The band of the O-H stretch of weakly hydrogen-bonded OH bonded to Al (4 modes per cell) at the reacting site before the step O-H* + MoO2Cl2 → O-MoO2Cl* + HCl on AlN(10-10) slab with a single H adsorbed on every top-layer N and a single OH on every top-layer Al (0.9 nm² supercell) was studied in r2SCAN+rVV10 (remark: not checked against measurements), where its infrared intensity (per cell, field normal to the surface) equals 56 km/mol.

A surface O atom (bonded to 3 Hf, and to Al of the adsorbate; 3.1 Å below the adsorbate-free surface's top heavy atom) beside intact adsorbed AlMe3 on amorphous HfO2 with 6.7 F per nm² (coverage 0.84 per nm²) was studied in HSE06 ΔSCF on r2SCAN+rVV10 geometries (remark: its lab check passed, but had no case like this; one small patch, and a learned potential made the glass; the surface is metastable, as it has a lower form), where its core-level O 1s binding energy (from the vacuum level of the adsorbate-free surface, calibrated to one measured line) equals 536.56 eV and its core-level O 1s binding-energy shift (relative to the substrate's own line) equals 0.93 eV.

A surface Zr atom (bonded to 6 O, and to S of the adsorbate; 1.1 Å below the adsorbate-free surface's top heavy atom) beside intact adsorbed H2S on ZrO2(-111) (monoclinic, clean surface) (adsorbate coverage of 0.75 per nm²) was studied in PBEsol ΔSCF on r2SCAN+rVV10 geometries (remark: its lab check passed, but had no case like this; at best metastable, as a reacted form is lower; less sure for a transition metal in a compound), where its core-level Zr 3d5/2 binding-energy shift (relative to the substrate's own line) equals 0.13 eV.

Within r2SCAN meta-GGA, Si3Ge (P-4m2) with B on 0.521% of the Si sites (1.9×10²⁰ cm⁻³) (ordered alloy, periodic array of neutral dopants, site beside 4 Si, at the undoped r2SCAN lattice, site symmetry -42m, no spin-orbit coupling) (remark: not checked against measurements; another form is close in energy, and other methods may prefer it) is found to have a number of free holes per dopant of 1.